gas-phase reaction of Rh(C₂H₄)(acac) with CH₃OH to give RhH(C₂H₄)(CH₃O)(acac), acac: acetylacetonate
functional: ωB97X-D3(BJ)
Hirshfeld charge on the Rh in the first reactant: 0.33 e
O-H distance (reacting bond in the second reactant): 0.96 Å
O-H Mayer bond order (reacting bond in the second reactant): 0.98
Hirshfeld charge on the O in the second reactant: -0.26 e

gas-phase oxidative addition of HF to Rh(CH₂CHCH₂)(CO)₂ to form RhH(CH₂CHCH₂)F(CO)₂
functional: ωB97X-D3(BJ)
Hirshfeld charge on the Rh in the first reactant: 0.16 e
F-H distance (reacting bond in the second reactant): 0.93 Å
F-H Mayer bond order (reacting bond in the second reactant): 0.97
Hirshfeld charge on the F in the second reactant: -0.22 e